Simulation summary

| Compound | System | Functional | Remark | Activation energy relative to the separately adsorbed reactants [eV] |
|---|---|---|---|---|
| the reaction Si3H8* + Br* → SiH3SiH2SiH2* + HBr* on Si-terminated tetragonal MoSi2(112) | - | optB88-vdW//rev-vdW-DF2 | the same calculation in rev-vdW-DF2 missed its lab check | 1.36 |
| elementary step WO₂Cl₂* + SiI₃* → WO₂Cl* + SiClI₃* on Si-terminated tetragonal WSi₂(112) | - | optB88-vdW//rev-vdW-DF2 | the same calculation in rev-vdW-DF2 missed its lab check; only an estimate, as no saddle converged; further bonds break past the saddle | 1.21 |
| formation of SiH₃* and HF* from SiH₄* and F* on the Si-terminated (011) facet of IrSi (unit cell with b < a < c) | - | rev-vdW-DF2 | this method missed its lab check | 1.72 |
| the reaction IrCl(CO)3* + O* → IrCl(CO)2* + CO2* on Ir(111) | - | optB88-vdW//rev-vdW-DF2 | the same calculation in rev-vdW-DF2 missed its lab check; the saddle is only one stage's, and another may be higher; DFT didn't follow the whole path | 1.19 |
| conversion of adsorbed H₂O and adsorbed chlorine into adsorbed HCl and adsorbed OH on Mo(110) | - | r2SCAN+rVV10//rev-vdW-DF2 | the same calculation in rev-vdW-DF2 missed its lab check; the saddle is mainly another motion than the bond's breaking | 1.43 |
| reaction Ru(Me-amd)2(CO)2* + O* → Ru(Me-amd)(CO)2* + CH3NC(CH3)(O)NCH3* on Ru(0001) | Me-amd: N,N'-dimethylacetamidinate | r2SCAN+rVV10//rev-vdW-DF2 | the same calculation in rev-vdW-DF2 missed its lab check; only an estimate, as no saddle converged | 1.28 |
| conversion of adsorbed WCl₆ and adsorbed silicon into adsorbed WCl₅ and adsorbed SiCl on W(110) | - | rev-vdW-DF2 | this method missed its lab check; the path may rise further; only an estimate, as no saddle converged | 0.20 |
| reaction SiI* + H* → HI* + Si* on Ru/Si-terminated CsCl-type RuSi(110) | - | r2SCAN+rVV10//rev-vdW-DF2 | the same calculation in rev-vdW-DF2 missed its lab check | 1.51 |
| reaction TiCpCl3* + H* → TiCl3* + CpH* on Al-terminated Al3Ti(110) | - | optB88-vdW//rev-vdW-DF2 | the same calculation in rev-vdW-DF2 missed its lab check; the path may rise further; a lower minimum lies just before the saddle; only an estimate, as no saddle converged; the top lies below the separated reactants or products | -0.06 |
| formation of NH₂* and HI* from NH₃* and I* on the nitrogen-terminated (10-11) facet of ε-TaN | - | RPBE//rev-vdW-DF2 | - | 2.40 |
| conversion of adsorbed CH₃CH(CH₃)NC(CH₃)NC(CH₂)CH₃ and adsorbed oxygen into adsorbed CH₃CH(CH₂)NC(CH₃)NC(CH₂)CH₃ and adsorbed OH on Cu(111) | - | r2SCAN+rVV10//rev-vdW-DF2 | the same calculation in rev-vdW-DF2 missed its lab check | 1.06 |
| reaction CuCl* + H* → Cu* + HCl* on Al-terminated θ-CuAl2(001) | - | r2SCAN+rVV10//rev-vdW-DF2 | the same calculation in rev-vdW-DF2 missed its lab check; a lower minimum lies just before the saddle | 1.68 |
| SiBr* + H* → HBr* + Si* step on the Si-terminated (10-12) facet of NbSi₂ | - | optB88-vdW//rev-vdW-DF2 | the same calculation in rev-vdW-DF2 missed its lab check; the saddle has no imaginary mode on a rigid slab | 1.88 |
| *TiF₄ + *H → *TiF₃ + *HF on the mixed N/Ti-terminated TiN(100) surface | - | RPBE//rev-vdW-DF2 | freeing the products takes more than this barrier; a reactant or product has no intact minimum | 1.95 |
| the reaction CH3NC* + O* → CH2NC* + OH* on Ni(111) | - | RPBE//rev-vdW-DF2 | - | 1.36 |
| conversion of adsorbed CH₃C(CH₂)N and adsorbed oxygen into adsorbed CH₃C(CH)N and adsorbed OH on Co(0001) | - | RPBE//rev-vdW-DF2 | - | 1.15 |
| reaction of adsorbed RhCl(PF₃)₂ with adsorbed H to give adsorbed Rh(PF₃)₂ and adsorbed HCl on Rh(111) pre-covered with 12.7 H atoms per nm² | supercell area of 1.57 nm² | optB88-vdW//rev-vdW-DF2 | the same calculation in rev-vdW-DF2 missed its lab check on clean surfaces' barriers | 1.18 |
| reaction HCl* + O* → OH* + Cl* on Al-terminated γ-TiAl(110) | - | optB88-vdW//rev-vdW-DF2 | the same calculation in rev-vdW-DF2 missed its lab check | 0.09 |
| conversion of adsorbed TaCl₅ and adsorbed SiCl₃ into adsorbed TaCl₄ and adsorbed SiCl₄ on Si-terminated TaSi₂(10-12) | - | RPBE//rev-vdW-DF2 | the surface itself rearranges; the barrier may be far too high, as the path may not begin at the reactant's lowest pose; further bonds break past the saddle | 2.11 |
| reaction NiCl* + H* → Ni* + HCl* on Ni-terminated δ-Ni2Si(100) (axes b < a < c) | - | optB88-vdW//rev-vdW-DF2 | the same calculation in rev-vdW-DF2 missed its lab check; the saddle is mainly another motion than the bond's breaking | 1.21 |
| *CoH(PF₃)₄ + *H → *Co(PF₃)₄ + *H₂ on the mixed Co/Si-terminated CoSi(100) surface | - | optB88-vdW//rev-vdW-DF2 | the same calculation in rev-vdW-DF2 missed its lab check | 0.33 |
| surface reaction H₂* + Cl* → HCl* + H* on the Al/Rh-terminated RhAl(110) surface | - | optB88-vdW//rev-vdW-DF2 | the same calculation in rev-vdW-DF2 missed its lab check | 1.30 |
| surface reaction H₂* + Cl* → HCl* + H* on the Al/Ni-terminated NiAl(110) surface | - | RPBE//rev-vdW-DF2 | DFT didn't follow the whole path | 0.82 |
| reaction Co(tmeda)Cl* + Al(CH3)3Cl* → Co(tmeda)(CH3)Cl* + Al(CH3)2Cl* on Al/Co-terminated CoAl(110) | tmeda: tetramethylethylenediamine | optB88-vdW//rev-vdW-DF2 | the same calculation in rev-vdW-DF2 missed its lab check; a lower minimum lies just before the saddle; only an estimate, as no saddle converged | 0.65 |